Compound & System & Functional & Remark & net Si deposition per ALD cycle at 200 °C [atoms/nm²] \\
\hline
thermal ALD of CoSi on Co/Si-terminated CoSi(100) from Co(acac)2, then SiCl4, then H2 & doses: 10 Pa for 2 s then 100 Pa for 10 s then 100 Pa for 10 s, with 5 s purges, acac: acetylacetonate & a mean-field microkinetic model on optB88-vdW//rev-vdW-DF2 (worse than guessing on published processes) & this model missed its lab check; growth from the precursor alone may be false; the model has no sink for the precursor's carbon, so any that stays limits growth; some by-products' volatility is assumed; no growth of CoSi; that may be false, as this functional puts deposition too far uphill; not yet steady & 0.0051 \\